Computed values

Compound	Case	Functional	Remark	E_vac − E_VBM [eV]
Ga6TeSe2S3	sheet	r²SCAN+D3(BJ)	doubtful	6.29
As2S3	nanosheet	DFT (PBEsol)	-	5.45
Ga3SSeTe	nanosheet	DFT (r2SCAN)	-	5.88
BiS3Sb	nanosheet	DFT (PBE)	-	5.85